Simulation summary

crystal, space group, functional, r2SCAN Reuss-averaged bulk modulus at 300 K [GPa]
TaOsAl, No. 129, "r2SCAN, Reuss's bound at 300 K", 233.2